{"formula": "TiNiGeSi", "sg": "Pmn2_1", "xc": "MS2", "remark": "doubtful: it includes the strain energy of another functional's geometry", "ΔHf [eV per atom]": -0.37}
{"formula": "ordered Hf0.5Zr0.5Si0.5Ge0.5Te4", "case": "ultrathin sheet, -1% uniaxial strain along a shortest lattice vector", "xc": "HSE06@PBE", "ionization potential (IP) [eV]": 4.92}
{"formula": "Ge3Si13", "sg": "Pm", "case": "-1.5% biaxial strain in the (001) plane", "xc": "PBE0@PBE", "calculated Eg^dir [eV]": 1.683}
{"formula": "Ni5Cu3In4", "sg": "P3m1", "xc": "AM05", "DOS within ~0.4 eV of EF [states/eV per atom]": 0.544}
{"formula": "α-aluminium hydride", "case": "-2.4% biaxial strain in the (0001) plane, other dimensions held", "xc": "LDA", "remark": "doubtful", "directional harmonic mean hole mass ⟨1/mh*⟩⁻¹ [m₀]": 0.937}
{"formula": "CsCl-type LiAg", "sg": "Pm-3m", "xc": "r2SCAN+rVV10", "DOS within ~0.2 eV of EF [states/eV per atom]": 0.282}
{"formula": "PtPd2NiSi4", "sg": "Pm", "xc": "PET-OMat-S (machine-learned potential)", "incompressibility [GPa]": 155}
{"formula": "rock-salt tin antimonide", "xc": "PET-OMat-S (machine-learned potential)", "incompressibility [GPa]": 48}
{"formula": "BeB12C2", "sg": "R-3m", "xc": "PBEsol", "ΔHf [eV per atom]": -0.03}
{"formula": "RuCoNi2Si8", "sg": "Cmmm", "xc": "RPBE", "DOS within ~0.4 eV of EF [states/eV per atom]": 0.281}
{"formula": "CuAlTi2O6", "sg": "R3", "case": "-1.5% biaxial strain in the (0001) plane", "xc": "PET-MAD-S 1.6 (machine-learned potential)", "strain energy per atom [meV atom⁻¹]": 6.492, "avg. in-plane stress (+ = tension) [GPa]": -7.044}
{"formula": "GaSc2BN4", "sg": "Pm", "xc": "PBE", "average volume per atom [Å3/atom]": 10.7}
{"formula": "Hf5N5O2", "sg": "C2/m", "case": "-0.8% biaxial strain in the (001) plane", "xc": "PBE", "DOS within ~0.4 eV of EF [states/eV per atom]": 0.106, "strain energy per atom [meV atom⁻¹]": 2.597, "avg. in-plane stress (+ = tension) [GPa]": -4.331}
{"formula": "InGaSe2", "case": "sheet, +1% biaxial strain in its plane", "xc": "PBEsol", "strain energy per atom [meV atom⁻¹]": 1.470, "average in-plane stress (tensile positive) [N/m]": 0.781}
{"formula": "Ga2PAs", "sg": "P3m1", "xc": "PBEsol", "wavenumber of the lowest-lying optical phonon at the Brillouin zone centre (negative if imaginary) [1/cm]": 61.80}
{"formula": "CoNiGe4", "sg": "R-3m", "xc": "PET-OMat-S (machine-learned potential)", "average volume per atom [Å3/atom]": 15.3}